DFT results

DFT-r2SCAN run on AlGaLa2 in No. 123 finished: volume = 27.3 A^3/atom
r2SCAN+rVV10 run on NdPrCl3 in No. 12 finished: volume = 28.9 A^3/atom